Simulation summary

cubic CuPd₅Te₈ [F4̄3m, cubic] | r²SCAN | volume: 25.2 Å³ per atom